Relaxed structures from a DFT study of interstitial H near the interface of HfO2 on In-terminated InP(001)

They can include metastable forms and reference structures, such as a clean host or a free molecule. Learned potentials proposed many of the starting structures, and made any amorphous part.

A periodic cell (H3Hf40In48O91P40, charge +1), relaxed in r2SCAN:
222
Lattice="11.8136 0 0 0 11.8136 0 -0.8021 0.7051 27.9106" pbc="T T T"
In 9.155 5.577 0.138
In 5.34 9.296 0.225
O 1.296 1.623 0.25
In 11.745 8.781 0.261
In 8.694 0.589 0.653
In 11.662 3.255 0.769
In 2.745 0.154 1.126
P 7.175 4.529 1.494
P 10.087 7.462 1.636
P 4.088 7.594 1.621
P 7.186 10.575 1.601
P 1.446 4.931 1.704
P 4.339 1.929 1.834
P 1.081 10.365 1.972
P 10.162 1.831 2.203
In 5.705 6.106 2.995
In 8.597 9.013 3.112
In 5.759 0.239 3.22
In 11.623 6.127 3.242
In 2.721 3.367 3.255
In 2.728 8.953 3.329
In 8.468 3.301 3.379
In 11.576 0.149 3.483
P 7.109 7.563 4.596
P 1.313 1.742 4.711
P 10.078 4.716 4.745
P 4.275 4.754 4.689
P 10.005 10.447 4.733
P 4.216 10.565 4.662
P 7.118 1.692 4.796
P 1.211 7.575 4.803
In 5.663 9.043 6.145
In 2.74 0.224 6.194
In 8.603 0.171 6.226
In 5.623 3.207 6.212
In 11.548 3.156 6.179
In 2.74 6.12 6.225
In 8.572 6.162 6.203
In 11.538 9.063 6.246
P 1.206 4.648 7.641
P 10.1 1.645 7.669
P 4.163 1.725 7.678
P 7.111 4.66 7.69
P 4.182 7.62 7.689
P 10.054 7.597 7.694
P 7.131 10.489 7.663
P 1.218 10.575 7.663
In 8.597 3.131 9.121
In 2.65 3.188 9.144
In 11.542 6.112 9.145
In 5.651 12.01 9.076
In 5.617 6.117 9.195
In 8.598 9.042 9.201
In 2.652 9.068 9.162
In -0.264 11.993 9.213
P 7.121 1.625 10.579
P 1.19 1.736 10.638
P 10.065 4.612 10.58
P 1.157 7.602 10.649
P 4.162 10.58 10.555
P 4.056 4.686 10.661
P 7.123 7.562 10.665
P 10.117 10.446 10.701
In 5.558 3.099 11.96
In 5.608 9.099 12.032
In 2.701 12.057 12.025
In -0.231 3.27 12.129
In 8.595 6.018 12.113
In 8.574 11.922 12.073
In 2.541 6.146 12.221
In -0.312 8.925 12.317
P 10.029 1.703 13.439
P 7.004 4.527 13.446
P 4.12 7.724 13.547
P 1.329 10.557 13.511
P 4.179 1.664 13.586
P 7.057 10.504 13.58
P 10 7.34 13.741
P 0.971 4.797 13.772
In 2.839 3.444 14.739
In 11.377 11.878 14.714
In 8.326 2.901 14.848
In 5.617 6.128 14.8
In 8.406 8.884 14.999
In 2.966 9.388 15.092
In 5.769 12.11 15.074
O 10.187 10.198 15.175
O 3.981 5.083 15.617
In 10.997 6.009 15.793
O 7.219 1.502 15.937
O 9.493 4.325 15.902
O 7.091 7.167 15.889
O 4.461 10.642 16.023
H 2.128 8.945 16.526
O -0.42 7.94 16.745
O 2.486 3.082 16.791
O -0.198 11.831 16.781
O 0.917 5.641 17.149
Hf 10.695 9.868 17.057
O 8.599 9.053 17.156
Hf 3.088 5.11 17.434
O 5.031 1.169 17.611
O 6.963 3.634 17.695
Hf 8.894 4.102 17.794
O 6.791 11.25 17.777
O 9.089 2.061 17.92
O 2.958 7.116 17.859
Hf 7.163 7.407 17.872
O -0.036 2.81 17.995
O 10.23 5.772 17.952
Hf 4.809 10.869 17.961
Hf 7.08 1.529 18.14
Hf 3.353 2.018 18.239
Hf 0.942 7.547 18.248
O 5.793 8.816 18.26
O 9.722 11.141 18.314
Hf 10.903 1.08 18.396
O 4.353 3.859 18.361
O 5.441 6.318 18.364
O 0.565 9.545 18.356
O 2.897 11.786 18.432
Hf 0.035 4.547 18.82
O 7.811 5.609 18.95
Hf 8.078 10.187 19.013
O 2.003 4.856 19.229
Hf 5.95 4.562 19.438
Hf 4.218 7.669 19.417
O 8.476 7.988 19.399
O 3.957 9.778 19.542
O 9.89 4.137 19.611
O 0.422 11.895 19.642
Hf 1.842 10.436 19.687
O 6.271 2.586 19.843
O -0.245 6.869 19.913
O 7.693 12.268 19.893
Hf 9.479 6.338 20.023
O 2.114 8.186 19.967
O 3.038 2.476 20.162
O 10.363 1.485 20.534
O 4.113 5.626 20.506
O 6.775 9.812 20.621
O 9.48 10.14 20.601
O 4.965 12.102 20.662
O 0.267 4.06 20.818
Hf 2.276 4.289 21.18
Hf 10.925 11.466 21.273
Hf 6.725 1.385 21.391
O 4.832 8 21.384
O 0.508 9.886 21.372
Hf 4.95 10.216 21.432
Hf 10.204 3.281 21.475
O 6.45 4.976 21.483
O 2.792 11.079 21.516
O 9.256 5.197 21.731
Hf 0.941 7.786 21.716
Hf 3.326 1.245 21.755
O 8.201 2.716 22.068
Hf 8.196 9.874 22.105
O 1.913 2.656 22.329
Hf 4.975 6.134 22.313
O 1.777 5.977 22.372
O 4.952 2.075 22.527
O 8.222 7.942 22.464
O 6.693 11.382 22.607
O 0.403 12.247 22.657
O 9.652 11.185 22.865
O -0.508 7.706 22.958
O 2.26 8.748 22.999
O 3.846 4.522 23.058
Hf 7.809 4.582 23.146
O 11.126 3.362 23.3
Hf 1.593 10.668 23.292
O 4.576 10.194 23.418
O 2.728 0.773 23.79
O 6.502 6.074 23.832
Hf 0.709 2.032 23.944
O 4.006 6.795 24.104
O 8.032 9.793 24.239
O 6.456 3.299 24.281
O 9.06 5.893 24.295
Hf 4.515 2.986 24.367
Hf 2.193 5.651 24.395
Hf 8.041 7.7 24.443
O -0.084 9.999 24.368
Hf 6.243 10.823 24.603
O 8.861 3.383 24.654
O 2.102 3.571 24.688
O 10.81 0.851 24.81
O 0.15 5.854 24.815
O 5.976 8.475 24.752
Hf 3.696 8.796 24.762
Hf 9.838 10.751 24.841
Hf -0.14 7.997 24.92
O 5.282 0.922 24.981
Hf 10.391 4.607 25.144
O 2.434 10.362 25.143
O 1.944 7.564 25.273
O 7.913 11.965 25.279
O 9.772 8.515 25.404
Hf 7.623 2.09 25.528
Hf 5.476 6.553 25.677
Hf 3.407 12.081 25.782
O -0.159 3.166 25.905
O 4.876 4.646 25.907
O 1.385 1.17 25.964
O 4.811 10.422 26.081
O 3.669 2.379 26.363
O 7.331 6.855 26.369
O 4.156 7.762 26.628
Hf -0.702 1.167 26.697
Hf 1.8 3.237 26.676
O 2.197 5.188 26.726
O 10.434 11.06 26.879
O 9.23 1.853 26.976
H 7.443 9.227 26.978
O 9.824 5.028 27.132
O 0.243 8.189 27.071
H 7.589 9.91 27.241
O 6.654 2.427 27.27
In 2.054 7.162 27.497
In 5.009 3.596 27.778
O 3.196 11.616 27.767

A periodic cell (H3Hf40In48O91P40, net moment 1 μB), relaxed in r2SCAN:
222
Lattice="11.8136 0 0 0 11.8136 0 -0.8021 0.7051 27.9106" pbc="T T T"
In 9.249 5.436 0.136
O 1.257 1.678 0.22
In 11.703 8.764 0.265
In 5.357 9.322 0.267
In 8.69 0.627 0.661
In 11.623 3.332 0.778
In 2.711 0.167 1.11
P 7.084 4.593 1.486
P 10.01 7.5 1.631
P 4.054 7.634 1.625
P 7.175 10.625 1.627
P 1.442 4.965 1.733
P 4.29 1.942 1.828
P 1.039 10.393 1.955
P 10.153 1.864 2.212
In 5.625 6.108 3.007
In 8.605 9.064 3.126
In 5.718 0.274 3.224
In 11.565 6.179 3.207
In 2.703 3.389 3.269
In 8.419 3.351 3.322
In 2.685 8.992 3.324
In 11.538 0.161 3.485
P 7.073 7.591 4.578
P 1.279 1.761 4.715
P 10.039 4.741 4.724
P 4.224 4.774 4.739
P 4.185 10.588 4.671
P 7.094 1.734 4.786
P 1.171 7.603 4.8
P 9.98 10.489 4.782
In 5.639 9.055 6.138
In 2.709 0.249 6.196
In 8.567 0.219 6.235
In 5.6 3.227 6.22
In 11.505 3.184 6.162
In 2.683 6.147 6.236
In 8.536 6.189 6.18
In 11.515 9.085 6.259
P 4.138 1.742 7.688
P 10.072 1.68 7.684
P 1.159 4.665 7.652
P 7.089 4.685 7.696
P 4.15 7.64 7.694
P 10.022 7.609 7.695
P 7.101 10.513 7.664
P 1.196 10.596 7.679
In 2.62 3.209 9.139
In 8.57 3.161 9.128
In 5.622 12.023 9.079
In 5.588 6.136 9.191
In 11.504 6.128 9.151
In 2.631 9.088 9.169
In 8.57 9.062 9.193
In 11.522 12.016 9.213
P 7.098 1.639 10.583
P 1.169 1.752 10.645
P 10.04 4.628 10.6
P 4.143 10.594 10.569
P 4.031 4.699 10.665
P 1.134 7.614 10.653
P 7.099 7.578 10.666
P 10.094 10.459 10.702
In 5.534 3.11 11.961
In 5.591 9.112 12.038
In 2.68 12.072 12.029
In -0.253 3.281 12.135
In 8.571 6.04 12.118
In 8.551 11.932 12.072
In 2.519 6.159 12.222
In -0.332 8.937 12.315
P 10.014 1.704 13.44
P 6.987 4.535 13.445
P 1.316 10.564 13.515
P 4.164 1.67 13.595
P 4.104 7.732 13.551
P 7.042 10.512 13.589
P 9.988 7.348 13.745
P 0.956 4.803 13.781
In 2.825 3.45 14.747
In 11.364 11.882 14.717
In 8.309 2.905 14.842
In 5.607 6.14 14.799
In 8.399 8.893 15.002
In 2.955 9.396 15.098
In 5.753 12.115 15.088
O 10.182 10.2 15.181
O 3.98 5.082 15.613
In 11.008 6.006 15.787
O 7.221 1.497 15.934
O 9.492 4.319 15.886
O 7.087 7.173 15.884
O 4.459 10.632 16.036
H 2.116 8.941 16.526
O -0.407 7.934 16.741
O 2.497 3.081 16.798
O -0.186 11.817 16.78
O 0.939 5.637 17.145
Hf 10.706 9.858 17.059
O 8.608 9.042 17.158
Hf 3.114 5.11 17.444
O 5.043 1.158 17.604
O 6.977 3.62 17.691
Hf 8.908 4.088 17.781
O 6.803 11.239 17.778
O 9.101 2.046 17.913
O 10.245 5.757 17.931
O 2.976 7.116 17.856
Hf 7.176 7.398 17.869
O -0.024 2.796 17.985
Hf 4.821 10.861 17.974
Hf 7.093 1.518 18.142
Hf 3.367 2.011 18.241
Hf 0.958 7.539 18.246
O 5.451 6.304 18.348
O 5.812 8.805 18.271
O 9.735 11.127 18.317
Hf 10.917 1.066 18.399
O 4.372 3.846 18.359
O 0.577 9.535 18.358
O 2.912 11.778 18.438
Hf 0.056 4.536 18.808
O 7.827 5.597 18.938
Hf 8.088 10.175 19.022
O 2.024 4.849 19.227
Hf 5.966 4.555 19.439
Hf 4.234 7.657 19.422
O 8.49 7.974 19.398
O 3.968 9.766 19.545
O 9.91 4.125 19.592
O 0.44 11.883 19.64
Hf 1.856 10.421 19.694
O 6.281 2.575 19.839
O -0.231 6.848 19.898
O 7.703 12.257 19.892
Hf 9.497 6.322 20.014
O 2.129 8.171 19.966
O 3.058 2.465 20.161
O 10.373 1.461 20.52
O 4.141 5.627 20.495
O 6.788 9.801 20.626
O 9.489 10.124 20.604
O 4.977 12.087 20.656
O 0.283 4.047 20.801
Hf 2.289 4.283 21.183
Hf 10.942 11.444 21.275
Hf 6.73 1.372 21.393
O 4.845 7.996 21.386
O 0.526 9.872 21.363
Hf 4.964 10.203 21.447
Hf 10.209 3.259 21.452
O 6.468 4.969 21.475
O 2.815 11.061 21.525
O 9.273 5.181 21.711
Hf 0.964 7.77 21.726
Hf 3.339 1.234 21.759
O 8.21 2.703 22.043
Hf 8.207 9.862 22.118
O 1.934 2.647 22.323
Hf 4.996 6.128 22.32
O 1.809 5.966 22.368
O 4.964 2.06 22.528
O 8.227 7.934 22.475
O 6.699 11.369 22.611
O 0.422 12.225 22.651
O 9.669 11.17 22.863
O 3.873 4.518 23.044
O -0.496 7.704 22.951
O 2.265 8.729 23.012
Hf 7.821 4.572 23.144
O -0.654 3.323 23.244
Hf 1.614 10.651 23.303
O 4.6 10.163 23.433
O 2.729 0.764 23.797
O 6.52 6.062 23.829
Hf 0.741 2.011 23.947
O 4.035 6.8 24.105
O 6.472 3.294 24.278
O 9.088 5.876 24.26
O 8.046 9.784 24.25
Hf 4.524 2.979 24.384
Hf 2.247 5.64 24.412
O -0.061 9.982 24.367
Hf 8.07 7.681 24.463
O 8.887 3.358 24.608
Hf 6.257 10.816 24.62
O 2.171 3.551 24.68
O 10.838 0.823 24.802
O 0.21 5.848 24.755
O 6.006 8.457 24.787
Hf 3.721 8.779 24.805
Hf 9.861 10.737 24.844
Hf -0.11 7.981 24.923
O 5.282 0.911 24.983
Hf 10.46 4.574 25.038
O 2.456 10.352 25.151
O 1.972 7.559 25.301
O 7.921 11.97 25.27
O 9.798 8.504 25.395
Hf 7.65 2.097 25.526
Hf 5.518 6.544 25.702
O -0.09 3.1 25.78
Hf 3.418 12.072 25.806
O 4.86 4.642 25.877
O 1.417 1.132 26.007
O 4.828 10.411 26.105
O 3.687 2.373 26.38
O 7.382 6.798 26.37
O 4.184 7.733 26.647
Hf -0.696 1.171 26.692
Hf 1.809 3.224 26.672
O 2.184 5.18 26.721
O 10.442 11.058 26.87
O 9.239 1.855 26.968
O 9.994 4.969 26.972
H 7.458 9.225 27.008
O 0.235 8.193 27.069
H 7.589 9.925 27.234
O 6.663 2.459 27.258
In 2.038 7.151 27.527
In 5.006 3.62 27.79
O 3.207 11.626 27.789

A periodic cell (H3Hf40In48O91P40, charge -1), relaxed in r2SCAN:
222
Lattice="11.8136 0 0 0 11.8136 0 -0.8021 0.7051 27.9106" pbc="T T T"
O 1.358 1.57 0.159
In 9.107 5.51 0.328
In 11.694 8.799 0.26
In 5.353 9.348 0.28
In 8.681 0.685 0.668
In 11.226 3.78 0.82
In 2.707 0.172 1.124
P 6.932 4.623 1.555
P 4.028 7.666 1.629
P 7.154 10.679 1.64
P 1.42 4.995 1.74
P 9.971 7.63 1.683
P 4.287 1.942 1.867
P 1.04 10.39 1.986
P 10.185 1.891 2.193
In 5.54 6.14 3.056
In 2.658 3.394 3.246
In 11.561 6.267 3.204
In 8.579 9.148 3.164
In 5.707 0.306 3.255
In 8.403 3.353 3.29
In 2.678 9.013 3.345
In 11.522 0.174 3.47
P 7.047 7.624 4.587
P 1.253 1.776 4.722
P 10.022 4.775 4.694
P 4.177 10.61 4.698
P 7.091 1.765 4.812
P 4.162 4.778 4.763
P 1.164 7.64 4.841
P 9.968 10.537 4.822
In 11.478 3.218 6.14
In 2.691 0.276 6.199
In 5.582 3.256 6.22
In 8.522 6.21 6.162
In 5.627 9.077 6.155
In 8.554 0.259 6.261
In 2.655 6.164 6.262
In 11.498 9.118 6.279
P 10.067 1.718 7.698
P 4.126 1.765 7.696
P 1.131 4.676 7.665
P 7.077 4.712 7.697
P 10.005 7.624 7.699
P 4.136 7.658 7.711
P 7.091 10.536 7.68
P 1.186 10.625 7.697
In 5.609 0.233 9.084
In 2.606 3.227 9.141
In 8.555 3.188 9.131
In 11.511 0.232 9.221
In 11.486 6.148 9.155
In 5.58 6.156 9.197
In 2.62 9.11 9.175
In 8.561 9.079 9.197
P 7.09 1.659 10.588
P 10.029 4.647 10.607
P 4.137 10.612 10.576
P 1.165 1.771 10.657
P 4.022 4.714 10.669
P 1.125 7.63 10.656
P 7.093 7.596 10.674
P 10.087 10.476 10.705
In 5.525 3.124 11.966
In 5.588 9.132 12.043
In 2.677 12.087 12.036
In -0.262 3.298 12.136
In 8.566 6.059 12.123
In 8.54 11.945 12.073
In 2.514 6.176 12.223
In -0.338 8.954 12.317
P 10.013 1.713 13.435
P 6.984 4.548 13.444
P 1.318 10.575 13.518
P 4.163 1.68 13.603
P 4.103 7.746 13.55
P 7.035 10.53 13.598
P 9.99 7.362 13.745
P 0.953 4.817 13.781
In 2.822 3.463 14.744
In 11.363 11.893 14.715
In 8.307 2.914 14.834
In 5.611 6.157 14.797
In 8.403 8.91 15.001
In 2.961 9.408 15.103
In 5.748 12.13 15.111
O 10.187 10.209 15.177
O 3.987 5.089 15.595
In 11.025 6.011 15.781
O 7.244 1.494 15.924
O 9.505 4.32 15.865
O 7.097 7.189 15.87
O 4.473 10.625 16.045
H 2.111 8.944 16.519
O -0.385 7.937 16.726
O 2.516 3.09 16.792
O -0.166 11.812 16.771
O 0.968 5.643 17.131
Hf 10.725 9.858 17.054
O 8.629 9.038 17.154
Hf 3.151 5.118 17.443
O 5.069 1.157 17.576
O 7.003 3.616 17.673
Hf 8.932 4.083 17.764
O 3.005 7.126 17.838
O 6.828 11.238 17.775
O 9.124 2.04 17.9
O 10.268 5.752 17.901
Hf 7.203 7.396 17.861
O -0.006 2.794 17.964
Hf 4.847 10.861 17.985
Hf 7.118 1.517 18.14
Hf 3.394 2.012 18.225
Hf 0.985 7.539 18.234
O 4.406 3.843 18.34
O 5.471 6.299 18.315
O 5.846 8.803 18.276
O 0.595 9.534 18.347
O 9.761 11.12 18.319
Hf 10.941 1.064 18.395
O 2.94 11.78 18.428
Hf 0.086 4.535 18.79
O 7.85 5.594 18.921
Hf 8.108 10.171 19.032
O 2.054 4.854 19.212
Hf 5.989 4.562 19.435
Hf 4.26 7.652 19.415
O 8.513 7.966 19.393
O 3.988 9.759 19.532
O 9.938 4.125 19.567
O 0.47 11.883 19.627
Hf 1.88 10.415 19.687
O 6.304 2.579 19.826
O -0.208 6.835 19.87
O 7.727 12.258 19.886
Hf 9.527 6.311 20
O 2.151 8.164 19.951
O 3.09 2.465 20.137
O 10.393 1.446 20.497
O 4.189 5.634 20.467
O 6.809 9.803 20.627
O 9.502 10.112 20.606
O 5.005 12.078 20.627
O 0.31 4.043 20.775
Hf 2.312 4.283 21.174
O 0.555 9.867 21.335
Hf 10.965 11.429 21.264
Hf 6.749 1.377 21.391
Hf 10.22 3.244 21.431
O 4.86 8.002 21.376
O 6.498 4.985 21.463
Hf 4.984 10.197 21.45
O 2.849 11.046 21.511
Hf 3.372 1.229 21.736
O 9.305 5.179 21.689
Hf 0.993 7.763 21.723
O 8.228 2.704 22.02
Hf 8.22 9.872 22.134
O 1.974 2.641 22.297
O 1.867 5.973 22.329
Hf 5.022 6.134 22.322
O 4.99 2.062 22.509
O 8.213 7.954 22.5
O 6.707 11.378 22.607
O 0.447 12.202 22.631
O -0.484 7.736 22.923
O 9.693 11.171 22.852
O 3.912 4.525 23.021
O 2.276 8.718 23.013
Hf 7.84 4.59 23.144
O -0.616 3.276 23.178
Hf 1.646 10.644 23.294
O 4.631 10.143 23.436
O 2.766 0.744 23.75
O 6.531 6.064 23.837
Hf 0.785 1.983 23.928
O 4.063 6.819 24.101
O 9.099 5.903 24.212
O 6.484 3.31 24.268
O 8.061 9.811 24.268
Hf 4.533 2.981 24.385
Hf 2.298 5.641 24.42
O -0.034 9.986 24.361
Hf 8.096 7.692 24.493
O 8.911 3.384 24.577
O 0.289 5.877 24.625
Hf 6.27 10.84 24.631
O 2.226 3.553 24.654
O 10.841 0.821 24.783
O 6.036 8.456 24.819
Hf 3.748 8.779 24.837
Hf 9.897 10.762 24.843
Hf 10.536 4.601 24.925
Hf -0.083 7.986 24.912
O 5.261 0.927 24.972
O 2.48 10.353 25.142
O 1.998 7.574 25.331
O 7.915 12.015 25.255
O 9.827 8.519 25.384
Hf 7.681 2.144 25.526
O -0.052 3.068 25.69
Hf 5.546 6.547 25.722
Hf 3.407 12.086 25.802
O 1.435 1.12 25.896
O 4.856 4.646 25.866
O 4.845 10.424 26.116
O 3.675 2.381 26.404
O 7.4 6.791 26.414
Hf -0.699 1.238 26.682
Hf 1.777 3.227 26.657
O 2.182 5.188 26.696
O 4.212 7.732 26.666
O 10.311 5.054 26.759
O 10.456 11.102 26.87
O 9.233 1.9 26.961
H 7.444 9.274 27.006
O 0.231 8.227 27.065
H 7.613 9.965 27.236
O 6.656 2.503 27.253
In 2.001 7.139 27.546
In 4.969 3.624 27.791
O 3.187 11.63 27.78

A periodic cell (H3Hf40In48O91P40, charge -1), relaxed in r2SCAN:
222
Lattice="11.8136 0 0 0 11.8136 0 -0.8021 0.7051 27.9106" pbc="T T T"
O 1.37 1.624 0.13
In 11.576 8.862 0.23
In 9.103 5.475 0.367
In 5.295 9.604 0.481
In 8.723 0.278 0.566
In 11.123 3.584 0.713
In 2.62 0.221 1.19
P 6.879 4.608 1.546
P 3.961 7.678 1.565
P 1.244 4.91 1.738
P 9.86 7.667 1.654
P 4.236 1.96 1.906
P 6.943 10.781 1.945
P 0.954 10.406 1.992
P 10.008 1.763 2.108
In 5.453 6.131 3.04
In 11.429 6.263 3.176
In 8.445 9.137 3.2
In 8.327 3.277 3.251
In 2.588 3.4 3.256
In 2.59 9.007 3.329
In 11.418 0.196 3.47
In 5.503 0.359 3.463
P 6.951 7.585 4.611
P 1.169 1.778 4.725
P 9.927 4.738 4.664
P 4.085 4.787 4.768
P 1.074 7.615 4.81
P 9.892 10.523 4.825
P 4.013 10.577 4.794
P 7.018 1.797 4.881
In 11.401 3.223 6.136
In 8.447 6.172 6.158
In 5.542 9.058 6.176
In 8.489 0.246 6.273
In 2.554 0.276 6.253
In 5.506 3.287 6.258
In 2.57 6.168 6.26
In 11.428 9.106 6.266
P 10.004 1.714 7.704
P 4.047 1.763 7.701
P 1.064 4.67 7.666
P 7.009 4.719 7.735
P 4.056 7.642 7.729
P 9.937 7.602 7.684
P 7.022 10.522 7.684
P 1.083 10.604 7.733
In 5.545 0.233 9.077
In 2.541 3.228 9.149
In 8.495 3.181 9.14
In 11.432 0.233 9.244
In 11.426 6.146 9.152
In 5.512 6.162 9.224
In 2.556 9.107 9.188
In 8.505 9.065 9.187
P 7.031 1.648 10.589
P 9.98 4.641 10.608
P 4.086 10.609 10.576
P 1.113 1.765 10.666
P 3.963 4.705 10.686
P 1.069 7.619 10.662
P 7.044 7.596 10.684
P 10.024 10.461 10.712
In 5.479 3.119 11.971
In 5.549 9.143 12.045
In 2.636 12.086 12.038
In -0.31 3.297 12.138
In 8.531 6.062 12.122
In 8.484 11.936 12.073
In 2.467 6.18 12.231
In 11.433 8.952 12.318
P 9.974 1.7 13.422
P 6.955 4.54 13.437
P 4.067 7.747 13.546
P 1.291 10.562 13.518
P 4.125 1.673 13.612
P 6.993 10.531 13.61
P 9.96 7.359 13.744
P 0.916 4.806 13.788
In 11.337 11.891 14.699
In 8.284 2.912 14.825
In 2.793 3.464 14.751
In 5.596 6.169 14.774
In 8.386 8.919 14.995
In 2.949 9.413 15.107
In 5.723 12.145 15.125
O 10.172 10.205 15.174
O 3.984 5.083 15.575
O 9.506 4.307 15.84
In 11.049 6.006 15.755
O 7.254 1.475 15.924
O 7.081 7.198 15.853
O 4.475 10.608 16.056
H 2.106 8.936 16.522
O -0.363 7.929 16.713
O 2.539 3.09 16.802
O -0.152 11.795 16.752
Hf 10.742 9.843 17.041
O 1.011 5.647 17.115
O 8.642 9.022 17.15
Hf 3.204 5.124 17.442
O 5.101 1.139 17.559
O 7.04 3.587 17.671
Hf 8.972 4.055 17.741
O 3.041 7.133 17.83
Hf 7.22 7.384 17.841
O 6.858 11.218 17.794
O 9.15 2.01 17.889
O -0.001 2.785 17.923
O 10.307 5.73 17.867
Hf 4.875 10.845 17.989
Hf 7.15 1.492 18.144
Hf 3.431 2.005 18.216
Hf 1.019 7.536 18.216
O 4.451 3.827 18.323
O 5.487 6.279 18.3
O 5.865 8.784 18.28
O 0.619 9.527 18.342
O 9.795 11.096 18.328
Hf 10.971 1.048 18.377
O 2.973 11.774 18.431
Hf 0.13 4.522 18.753
O 7.887 5.581 18.874
Hf 8.143 10.144 19.042
O 2.095 4.845 19.19
Hf 6.037 4.545 19.408
Hf 4.286 7.65 19.411
O 8.535 7.948 19.384
O 9.979 4.118 19.544
O 4.018 9.752 19.536
O 0.505 11.873 19.609
Hf 1.911 10.402 19.678
O 6.333 2.559 19.825
O -0.175 6.821 19.845
O 2.178 8.155 19.949
O 7.767 12.242 19.903
Hf 9.573 6.299 19.952
O 3.131 2.458 20.125
O 10.435 1.442 20.479
O 4.21 5.624 20.457
O 6.834 9.793 20.631
O 9.53 10.084 20.617
O 5.044 12.069 20.628
O 0.359 4.031 20.737
Hf 2.353 4.292 21.156
Hf 11 11.422 21.244
O 0.604 9.866 21.331
Hf 6.791 1.375 21.394
Hf 10.275 3.241 21.405
O 6.537 4.999 21.424
O 4.87 8 21.378
Hf 5.017 10.188 21.468
O 2.903 11.027 21.511
Hf 3.42 1.226 21.725
O 9.358 5.194 21.657
Hf 1.022 7.751 21.731
O 8.276 2.718 21.984
Hf 8.233 9.897 22.147
O 2.041 2.657 22.289
O 1.927 5.969 22.329
Hf 5.049 6.118 22.294
O 5.034 2.055 22.508
O 8.206 7.992 22.54
O 6.694 11.36 22.622
O 0.489 12.216 22.592
O 9.704 11.216 22.82
O -0.462 7.757 22.918
O 3.997 4.528 23.037
O -0.538 3.327 23.133
Hf 7.919 4.6 23.102
O 2.259 8.682 23.08
Hf 1.69 10.657 23.271
O 4.663 10.084 23.471
O 2.786 0.727 23.727
O 6.576 6.043 23.787
Hf 0.832 2.011 23.889
O 4.117 6.828 24.146
O 9.153 5.953 24.18
O 6.566 3.282 24.273
O 8.087 9.862 24.298
O 0 10.048 24.312
Hf 4.608 2.957 24.393
O 9.005 3.456 24.5
Hf 2.355 5.662 24.459
Hf 8.177 7.743 24.526
O 2.325 3.574 24.65
O 0.369 5.956 24.613
O 10.862 0.893 24.712
Hf 6.281 10.865 24.668
Hf 9.932 10.833 24.806
O 5.216 0.859 24.95
Hf 10.614 4.668 24.895
Hf 0.011 8.073 24.898
O 6.09 8.446 24.909
Hf 3.807 8.782 24.9
O 2.509 10.344 25.134
O 7.953 12.1 25.183
O 9.893 8.579 25.345
O 2.081 7.602 25.468
Hf 7.846 2.21 25.558
O 0.038 3.123 25.63
Hf 5.694 6.394 25.614
O 1.465 1.153 25.849
Hf 3.391 12.076 25.805
O 4.951 4.561 25.889
O 4.837 10.376 26.215
O 3.724 2.361 26.425
O 7.476 6.701 26.38
Hf -0.634 1.289 26.62
Hf 1.841 3.232 26.643
O 10.422 5.106 26.734
O 2.203 5.194 26.692
O 4.326 7.516 26.742
O 10.62 11.146 26.774
O 9.397 2.1 26.91
O 0.133 8.257 27.061
O 6.721 2.345 27.251
H 4.761 7.881 27.522
In 1.713 7.021 27.681
In 5.071 3.493 27.827
H 8.427 11.253 27.84
O 3.079 11.702 27.79
